Calculated properties

crystal	symmetry	system	functional	lowest q = 0 optical phonon frequency ν_opt (minus sign if imaginary) [cm⁻¹]
Ti2NbCu	Fm-3m	-	HSE	180.6
monoclinic HfMoS₈Sn₂	C2/m	biaxial ε∥ = -0.75%, (010) plane	GGA-PBEsol	-57.01
cubic CoFeSiTi	F4̄3m	biaxial ε∥ = -0.75%, (001) plane	MACE-MPA-0 (machine-learned potential)	243.2
trigonal Ag₂GaInO₄	P3̄m1	-	GGA-PBEsol	30.13